{"formula": "copper (111) (clean starting surface, added bromine coverage 6.1 nm⁻²)", "case": "recoil ejection of CuBr from the surface, 6.232 eV outward recoil normal to the surface applied to all of CuBr including shared ligands, one trajectory, 9 Cu-Cu and 2 Br-Cu bonds to the surface, Cu 2.03 Å below the highest atom, A = 0.66 nm², T = 0 K", "xc": "r2SCAN molecular dynamics", "Δz(CuBr, t = 160.56 fs) [angstrom]": 3.51, "Δz(CuBr, t = 195.42 fs) [angstrom]": 4.05, "Δz(CuBr, t = 228.86 fs) [angstrom]": 4.53, "Δz(CuBr, t = 269.75 fs) [angstrom]": 5.05, "Δz(CuBr, t = 311.6 fs) [angstrom]": 5.51, "Δz(CuBr, t = 371.39 fs) [angstrom]": 6.04}